Computed values

According to PBEsol on r2SCAN geometries, rhodium interstitial in amorphous Ge2As3Se5 (q = +3, midgap Fermi level, mean over the most stable site in each supercell) (remark: not checked against measurements; a learned potential made the glass; the guest binds to a flaw of the glass in some cells; the glass settled further in some cells) has an E_sol vs. bulk Rh of 1.11 eV and an E_sol vs. isolated Rh atom of -5.57 eV.
According to DFT (r2SCAN), gallium on the nitrogen site in tetragonal Ta4N5 (space group I4/m, no. 87) (lowest-energy inequivalent site, rich limits bounded by the elemental phases or spontaneous vacancy formation, competing compounds not considered) (remark: not checked against measurements) has a heat of solution of bulk gallium at the Ta-rich limit of 2.57 eV and a heat of solution of bulk gallium at the N-rich limit of 4.13 eV.
According to optB86b-vdW on r2SCAN geometries, Ga on N's site in Nb4N3 (space group I4/mmm) (the lowest of the inequivalent sites, rich limits set by the pure elements or spontaneous vacancies, ignoring other compounds) (remark: not checked against measurements) has a heat of solution of bulk gallium at the Nb-rich limit of 3.73 eV and a heat of solution of bulk gallium at the N-rich limit of 6.41 eV.
At the PBEsol on rescaled r2SCAN geometries level, B at a vacancy trap on the C sublattice of cubic ZrC (zirconium(IV) carbide) (space group Fm-3m, no. 225) (relative to the defect-free crystal, B adjacent to 6 Zr, B2H6 as B source and H2 as by-product, pure C as reservoir for the removed C) (remark: not checked against measurements) shows an energy of solution ΔE_sol (ZPE not included) of 1.11 eV and a zero-point-corrected dissolution energy (zero-point term from r²SCAN) of 0.78 eV.
At the DFT (r2SCAN) level, magnesium on the silicon site in orthorhombic TiSi (titanium monosilicide) (space group Pnma, no. 62) (rich limits from the elemental reference phases or the onset of spontaneous vacancy formation, neglecting secondary compound phases) (remark: not checked against measurements) shows a heat of solution of bulk magnesium at the Ti-rich limit of 1.11 eV and a heat of solution of bulk magnesium at the Si-rich limit of 2.72 eV.
At the PBEsol on r2SCAN geometries level, one excess Ir atom in amorphous carbon hydrogenated to 36 at.% H (net charge 0, mean of per-cell minimum-energy sites) (remark: not checked against measurements; the glass is a bond-switching model; charge or spin leaves the guest in some cells) shows an E_sol vs. bulk Ir of 2.09 eV and an E_sol vs. isolated Ir atom of -6.29 eV.
According to optB86b-vdW on r2SCAN geometries, Si on Nb's site in NbC (space group Fm-3m) (remark: not checked against measurements) has a heat of solution of silicon (references: bulk Si and bulk Nb) of 3.33 eV.
According to PBEsol on r2SCAN geometries, Hf on Ru's site in RuTi (space group Pm-3m) (remark: not checked against measurements; may not be converged with the cell's size) has a heat of solution of hafnium (references: bulk Hf and bulk Ru) of 2.63 eV.